Calculated properties

tetragonal Bi₂O₂Se in No. 139 was studied in HSE06 with spin-orbit coupling, where its theoretical band gap equals 0.8 eV.
Within DFT-r2SCAN, La(HCO2)3 in R3m is found to have a theoretical band gap of 4.8 eV.
Within r²SCANh, triclinic Sr₁₅CaIn₁₆O₄₀ in No. 1 is found to have a theoretical band gap of 2.2 eV.
thortveitite-type Sc₂Ge₂O₇ was studied in an optimally tuned hybrid with spin-orbit coupling, where its theoretical band gap equals 7.6 eV.
monoclinic ReC₄O₄Cl in No. 14 was studied in DFT-HSE06, where its theoretical band gap equals 3.8 eV.
Within DFT-r2SCAN, calcite-type AlBO3 in R-3c is found to have a theoretical band gap of 6.8 eV.
monoclinic In₃₁OsTe₁₆S₃₂ in No. 8 was studied in DFT-HSE06, where its theoretical band gap equals 1.4 eV.
Within DFT-r2SCAN, triclinic WZn₁₅Sn₁₆As₂₄N₈ in No. 1 is found to have a theoretical band gap of 0.0 eV.
Within DFT-HSE06, LiPa3O8 in Pm-3m is found to have a theoretical band gap of 4.1 eV.
triclinic Ta₆S in No. 2 was studied in DFT-r2SCAN, where its theoretical band gap equals 0.0 eV.
orthorhombic K₂ZrO₃ in No. 62 was studied in DFT-HSE06, where its theoretical band gap equals 5.3 eV.
Within G0W0 with spin-orbit coupling, monoclinic BaBS₃ in No. 14 is found to have a theoretical band gap of 4.2 eV.
Within DFT-HSE06, tetragonal ordered ZnTe₀.₂₅Se₀.₇₅ in No. 121 is found to have a theoretical band gap of 2.2 eV.
rhombohedral La₂CoMn₆Rh₇O₂₄ in No. 148 was studied in DFT-HSE06, where its theoretical band gap equals 2.3 eV.
Within DD-RSH-CAM with spin-orbit coupling, Zn2GaO2N in Cmc21 is found to have a theoretical band gap of 3.2 eV.
Within DFT-HSE06, triclinic LaBN₂ in No. 2 is found to have a theoretical band gap of 3.3 eV.